Calculated properties

We ran r2SCAN+rVV10//rev-vdW-DF2 on the reaction CH2CH* → CH2C* + H* on Rh(211) (remark: the same calculation in rev-vdW-DF2 missed its lab check; the slab's lower magnetic state isn't used) and found that its activation barrier from the adsorbed reactant is 0.19 eV. When a shorted capacitor of wurtzite Al0.67Sc0.33N (0001) between Ti-ended TiN(111) electrodes (8 cation planes thick, ordered alloy with zigzag chains of the rarer cation, rock-salt TiN strained to fit the film, abrupt single-domain model, with 1 N added for each outermost cation at its top interface, polarized away from the top interface) is calculated with TASK on r2SCAN+rVV10 geometries (remark: the same calculation in HSE06 missed its lab check; the electrode is strained by up to 5.6%; an electrode reconstructed), the electron barrier (interface that the polarization points away from) is 2.53 eV, the electron barrier (interface that the polarization points toward) is 2.02 eV, the hole barrier (interface that the polarization points away from) is 1.35 eV and the hole barrier (interface that the polarization points toward) is 1.86 eV. When a freestanding NW (wire axis ∥ [100], D = 0.55 nm) of TiSi₂ (titanium disilicide) (space group Cmcm) (wire stoichiometry Ti₂Si₄, 6 atoms in the 1D unit cell) is calculated with PBEsol on rescaled r2SCAN geometries, the largest atomic magnetic moment is 0.25 μB, the lowest atomic magnetic moment (negative if opposed to the largest) is 0.00 μB and the net sum of the atomic magnetic moments (per 6-atom cell) is 0.48 μB. We ran LAK on r2SCAN geometries on Si-doped In₂O₃ (Ia-3, 6.25% of In sites substituted, 1.9×10²¹ cm⁻³) (uncharged dopants in a regular array, each next to 6 oxygen atoms, r2SCAN lattice as before doping, point symmetry -3 at the dopant, SOC ignored) (remark: not checked against measurements; another form is close in energy, and other methods may prefer it) and found that its Fermi level above the conduction band edge is 1.638 eV. When gaseous AlMe2(tBu)⁺ (doublet, cation of: (tert-butyl)dimethylaluminium) is calculated with ωB97X-D3(BJ), the zero-point energy is 5.216 eV. We ran r2SCAN+rVV10 on a short-circuited TaN(001)/Hf₀.₅Zr₀.₅O₂(001)/TaN(001) heterostructure with Hf₀.₅Zr₀.₅O₂ in the polar orthorhombic phase (Pca2_1) (NaCl-type TaN strained onto a cation-ordered film of 8 cation planes, sharp-interface monodomain model, polarization relative to the cubic CaF₂-type structure) (remark: this method missed its lab check; the electrode is strained by up to 6.9%; includes any change in the interface's bonding) and found that its change in the electron barrier on polarization switching (pointing away from the electrode minus toward it) is 0.36 eV, its change in the electron barrier on polarization switching (pointing away from the electrode minus toward it, scaled to a thick film) is 0.39 eV and its effective screening length is 0.032 Å. When the reaction cyclo[CH(SiI2)CHCHCHCH]* → cyclo[CH(SiI)CHCHCHCH]* + I* on Si-terminated NiSi2(111) is calculated with optB88-vdW//rev-vdW-DF2 (remark: not checked against measurements), the reaction energy (each species adsorbed separately) is 0.01 eV. We ran r2SCAN+rVV10 on the etch step CH3Cl(g) → CH3 (on 2 Cu) + Cl (on 2 Cu) (CH3Cl breaking its C-Cl bond) on clean Cu(110) (1.08 nm^2 surface supercell) (remark: a structure isn't fully relaxed) and found that its zero-point correction to the activation barrier (from the adsorbed state) is -0.09 eV and its zero-point correction to the transition-state energy (relative to the separated reactants) is -0.07 eV.